Simulation summary

Ti-site Ga (Ga$_{\mathrm{Ti}}$) in TiC (titanium carbide) (#225) was studied in optB86b-vdW on r²SCAN geometries (remark: not checked against measurements), where its solution energy (against bulk Ga and bulk Ti) equals 5.65 eV.

An O interstitial (O$_{\mathrm{i}}$) in Ti$_2$CN (#141) (most stable site, O takes a site of N and pushes that atom out, O next to 6 Ti and 1 C, one N atom moved from its own site to a site of C, host C displaced off the lattice sites, O taken from H2O with release of H2) was studied in r²SCAN+rVV10 on rescaled r²SCAN geometries (remark: not checked against measurements; the lowest interstitial has a host atom off its site, which may take a high barrier to reach; in the undisturbed crystal it would dissolve less, bind to vacancies much more strongly and perhaps move faster), where its solution energy (without zero-point energy) equals 3.15 eV and its solution energy (with zero-point energy from r2SCAN) equals 2.92 eV.

Within r2SCAN, Ar bound to the O vacancy in IrO$_2$ (iridium oxide) (#136) (Ar next to 3 Ir and 6 O, including the vacancy's formation, Ar taken from Ar gas, removed O referred to the pure element) (remark: not checked against measurements) is found to have a solution energy (without zero-point energy) of 8.45 eV and a solution energy (with zero-point energy) of 8.51 eV.

One triplet O2 molecule in amorphous Y2O3 (at one cell's lowest site, centred 2.32 Å from the nearest atom of the undisturbed glass, closest contact O to O 2.40 Å) was studied in r²SCAN+rVV10 (remark: not checked against measurements; a learned potential made the glass; bonds of the glass change; the search can miss sites where the gas takes an electron or reacts; the gas is partly an ion, which semilocal DFT favours; some of the gas's spin passes to the glass), where its solution energy (from the free gas, negative if bound) equals 0.57 eV and its zero-point correction to the solution energy equals 0.04 eV.

A F interstitial (F$_{\mathrm{i}}$) in Hf (hafnium) (#194) (most stable site, F next to 6 Hf, F taken from F2 gas) was studied in RPBE on rescaled r²SCAN geometries (remark: not checked against measurements), where its solution energy (without zero-point energy) equals -3.01 eV and its solution energy (with zero-point energy from r2SCAN) equals -2.99 eV.

Al-site Mg (Mg$_{\mathrm{Al}}$) in Mo$_3$Al (#223) (rich limits set by the pure elements or spontaneous vacancies, ignoring other compounds) was studied in PBEsol on r²SCAN geometries (remark: not checked against measurements), where its solution energy (Mo-rich, Mg from bulk Mg) equals 0.91 eV and its solution energy (Al-rich, Mg from bulk Mg) equals 1.87 eV.

Within RPBE on rescaled r²SCAN geometries, Cl bound to the Ru vacancy in RuO$_2$ (ruthenium dioxide) (#136) (Cl next to 1 O, including the vacancy's formation, Cl taken from HCl with release of H2, removed Ru referred to the pure element) (remark: not checked against measurements; run without spin, though r2SCAN would give the crystal moments) is found to have a solution energy (without zero-point energy) of 6.02 eV and a solution energy (with zero-point energy from r2SCAN) of 6.03 eV.

Within optB86b-vdW on r²SCAN geometries, La on Al's site in OsAl (Pm-3m) (rich limits set by the pure elements or spontaneous vacancies, ignoring other compounds) (remark: not checked against measurements) is found to have a solution energy (Os-rich, La from bulk La) of 2.89 eV and a solution energy (Al-rich, La from bulk La) of 3.63 eV.

Within PBEsol on r²SCAN geometries, W-site Os (Os$_{\mathrm{W}}$) in WSi$_2$ (tungsten disilicide) (#139) (remark: not checked against measurements; may not be converged with the cell's size) is found to have a solution energy (against bulk Os and bulk W) of 0.84 eV.

Within r²SCAN+rVV10, one CO2 molecule in borosilicate glass with four B to 15 Si (modelled as Si30B8O72) (at one cell's lowest site, centred 2.96 Å from the nearest atom of the undisturbed glass, closest contact O to B 2.79 Å) (remark: not checked against measurements; the glass is a bond-switching model) is found to have a solution energy (from the free gas, negative if bound) of -0.52 eV and a zero-point correction to the solution energy of 0.02 eV.

an interstitial W atom in normal-density a-SiO$_2$ generated by bond switching (charge +3, Fermi level at mid-gap, mean over cells' lowest sites) was studied in r2SCAN (remark: not checked against measurements; the glass is a bond-switching model), where its solution energy (against bulk W) equals 9.61 eV and its solution energy (against a free W atom) equals 1.69 eV.

W-site Mg (Mg$_{\mathrm{W}}$) in WN (tungsten mononitride) (#221) (rich limits set by the pure elements or spontaneous vacancies, ignoring other compounds) was studied in optB86b-vdW on r²SCAN geometries (remark: not checked against measurements), where its solution energy (W-rich, Mg from bulk Mg) equals 1.19 eV and its solution energy (N-rich, Mg from bulk Mg) equals 0.10 eV.

Al-site Na (Na$_{\mathrm{Al}}$) in ScAl (#221) (rich limits set by the pure elements or spontaneous vacancies, ignoring other compounds) was studied in optB86b-vdW on r²SCAN geometries (remark: not checked against measurements), where its solution energy (Sc-rich, Na from bulk Na) equals 0.86 eV and its solution energy (Al-rich, Na from bulk Na) equals 1.81 eV.

Cd on Nb's site in Nb4N3 (I4/mmm) (the lowest of the inequivalent sites, rich limits set by the pure elements or spontaneous vacancies, ignoring other compounds) was studied in PBEsol on r²SCAN geometries (remark: not checked against measurements), where its solution energy (Nb-rich, Cd from bulk Cd) equals 3.55 eV and its solution energy (N-rich, Cd from bulk Cd) equals 1.52 eV.

B bound to the Al vacancy in Ta$_2$AlC (#194) (B next to 4 Al and 6 Ta, including the vacancy's formation, B taken from α-rhombohedral B, removed Al referred to the pure element) was studied in PBEsol on rescaled r²SCAN geometries (remark: not checked against measurements), where its solution energy (without zero-point energy) equals 2.55 eV.

Within r2SCAN, Al-site Ti (Ti$_{\mathrm{Al}}$) in Ru$_2$Al$_3$ (#139) (the lowest of the inequivalent sites) (remark: not checked against measurements) is found to have a solution energy (against bulk Ti and bulk Al) of -0.49 eV.

Within r²SCAN on r²SCAN+rVV10 geometries, one Kr atom in amorphous Sc2O3 (at one cell's lowest site, centred 0.98 Å from the nearest atom of the undisturbed glass, closest contact Kr to O 2.66 Å) (remark: not checked against measurements; a learned potential made the glass; bonds of the glass change) is found to have a solution energy (from the free gas, negative if bound) of 3.06 eV.

Within PBEsol on r²SCAN geometries, an excess Bi atom in non-crystalline Ta$_4$N (relaxed from the largest voids, mean over sites) (remark: not checked against measurements; a learned potential made the glass) is found to have a solution energy (against bulk Bi) of 1.03 eV.

Within RPBE on r²SCAN geometries, a Nb interstitial (Nb$_{\mathrm{i}}$) in Ta$_4$N$_3$ (#139) (vacancy-ordered rock-salt structure) (remark: not checked against measurements) is found to have a solution energy (against bulk Nb) of 8.48 eV.

Within PBEsol on r²SCAN geometries, Ta-site Mn (Mn$_{\mathrm{Ta}}$) in TaN (tantalum nitride) (#189) (the lowest of the inequivalent sites, rich limits set by the pure elements or spontaneous vacancies, ignoring other compounds) (remark: not checked against measurements; may not be converged with the cell's size) is found to have a solution energy (Ta-rich, Mn from bulk Mn) of 2.05 eV and a solution energy (N-rich, Mn from bulk Mn) of -0.64 eV.

Ti-site Pt (Pt$_{\mathrm{Ti}}$) in TiTaN$_2$ (#141) (an ordered alloy) was studied in RPBE on r²SCAN geometries (remark: not checked against measurements), where its solution energy (against bulk Pt and bulk Ti) equals 5.66 eV.

Within RPBE on r²SCAN geometries, Ta-site Sc (Sc$_{\mathrm{Ta}}$) in Ta$_4$N$_5$ (#87) (rich limits set by the pure elements or spontaneous vacancies, ignoring other compounds) (remark: not checked against measurements) is found to have a solution energy (Ta-rich, Sc from bulk Sc) of -1.73 eV and a solution energy (N-rich, Sc from bulk Sc) of -3.50 eV.

Within r2SCAN, an excess Bi atom in non-crystalline MoN (relaxed from the largest voids, mean over sites) (remark: not checked against measurements; a learned potential made the glass; the glass settled further at some sites) is found to have a solution energy (against bulk Bi) of 2.19 eV.

Within PBEsol on r²SCAN geometries, Ti-site In (In$_{\mathrm{Ti}}$) in TiN (titanium nitride) (#225) (remark: not checked against measurements) is found to have a solution energy (against bulk In and bulk Ti) of 6.26 eV.

Within r2SCAN, Cd on C's site in TaC (Fm-3m) (rich limits set by the pure elements or spontaneous vacancies, ignoring other compounds) (remark: not checked against measurements) is found to have a solution energy (Ta-rich, Cd from bulk Cd) of 7.08 eV and a solution energy (C-rich, Cd from bulk Cd) of 7.71 eV.

Within RPBE on r²SCAN geometries, Si-site Mg (Mg$_{\mathrm{Si}}$) in Ni$_2$Si (dinickel silicide) (#62) (rich limits set by the pure elements or spontaneous vacancies, ignoring other compounds) (remark: not checked against measurements) is found to have a solution energy (Ni-rich, Mg from bulk Mg) of -0.54 eV and a solution energy (Si-rich, Mg from bulk Mg) of 1.00 eV.

Within PBEsol on r²SCAN geometries, C-site Bi (Bi$_{\mathrm{C}}$) in Mo$_2$C (dimolybdenum carbide) (#60) (rich limits set by the pure elements or spontaneous vacancies, ignoring other compounds) (remark: not checked against measurements) is found to have a solution energy (Mo-rich, Bi from bulk Bi) of 8.35 eV and a solution energy (C-rich, Bi from bulk Bi) of 8.95 eV.

Within r²SCAN+rVV10 on rescaled r²SCAN geometries, interstitial F in MoN (Pnma) (most stable site, F next to 3 Mo and 4 N, host N displaced off the lattice sites, F taken from F2 gas) (remark: not checked against measurements; the defect's cell may have distorted, which slightly raises its energy) is found to have a solution energy (without zero-point energy) of 1.51 eV and a solution energy (with zero-point energy from r2SCAN) of 1.57 eV.

Si-site Ti (Ti$_{\mathrm{Si}}$) in Ni$_3$Si (trinickel silicide) (#221) was studied in PBEsol on r²SCAN geometries (remark: not checked against measurements), where its solution energy (against bulk Ti and bulk Si) equals 0.30 eV.

an extra Sb atom in amorphous MoN (relaxed from the largest voids, mean over sites) was studied in RPBE on r²SCAN geometries (remark: not checked against measurements; a learned potential made the glass; an estimate, as the glass settled further at some sites), where its solution energy (against bulk Sb) equals 2.17 eV.

Within r2SCAN, Zr-site Hf (Hf$_{\mathrm{Zr}}$) in ZrB$_2$ (zirconium diboride) (#191) (remark: not checked against measurements; may not be converged with the cell's size) is found to have a solution energy (against bulk Hf and bulk Zr) of 0.00 eV.

C-site Au (Au$_{\mathrm{C}}$) in ZrC (zirconium carbide) (#225) was studied in r2SCAN (remark: not checked against measurements), where its solution energy (against bulk Au and diamond) equals 3.69 eV.